1. Rh2Pd3, (0001) slab, t_film ≈ 11 Å, surface ∥ parent {111}_cubic, outermost Rh → Cu: GGA-PBEsol work function φ 4.83 eV
2. tetragonal TiRh2Sn (I4/mmm): GGA-PBEsol D(E) averaged from about 0.4 eV below to about 0.4 eV above EF 0.601 states/eV per atom
3. ZnGaBi (F-43m): SevenNet-0 (machine-learned potential) frequency of the lowest Γ-point optical mode (negative values denote imaginary frequencies) 56.07 cm^-1
4. trigonal V2WMoS8 (P3m1), neutral Mo on the vanadium site (site 1 of 2), 36-atom simulation cell: rVV10 D(E) averaged from about 0.4 eV below to about 0.4 eV above EF 0.300 states/eV per atom, spin polarization near the Fermi level -18.67 %, total spin moment ms of the cell 3.168 μB, largest single-site spin moment (m_max) 0.803 μB
5. rhombohedral BaPtGa2 (R-3m), Sr-for-Ba substitution, 1 out of 8: PET-OMat-S (machine-learned potential) substitution energy -0.01 eV
6. monoclinic SnSi3C2Ge2 (C2), neutral Si monovacancy (site 2 of 2), pure-element reservoirs, 32-atom supercell: optB88-vdW (remark: doubtful: it includes the strain energy of another functional's geometry) formation energy E_f 2.78 eV
7. cubic V6SnGe (Pm-3), neutral Sn monovacancy, pure-element reservoirs, 32-atom supercell: HSE06 hybrid DFT (remark: doubtful: it includes the strain energy of another functional's geometry) formation energy E_f 4.22 eV
8. tetragonal Ag3Cu2 (I4/mmm): r2SCAN meta-GGA lattice constant a 2.837 angstrom, cell length c 18.57 angstrom, theoretical density 10.01 g/cm^3, nearest-neighbor distance averaged over all atoms 2.633 angstrom, shortest interatomic distance d_min 2.467 angstrom
9. Hf6TiC5N2 (Cm): HSE06 hybrid DFT D(E) averaged from about 0.4 eV below to about 0.4 eV above EF 0.151 states/eV per atom
10. rhombohedral Y2CI2 (R-3m), two-dimensional crystal, 2 layers thick: PET-OMAD-S+D3(BJ) (machine-learned potential) cleavage energy Ecl 0.53 J/m²
11. (11-20)-oriented rhombohedral BaReF6 surface (R-3m), film 3.7 angstroms in thickness: GGA-PBEsol surface energy γ 0.21 J/m²
12. cubic ScRh3C (Pm-3m), Mg-for-Sc substitution, 1 out of 8: GGA-PBEsol (remark: doubtful: the moment doesn't fit the electron count, so bands are partly filled on this k-mesh) total spin moment ms of the cell 0.724 μB, largest single-site spin moment (m_max) 0.032 μB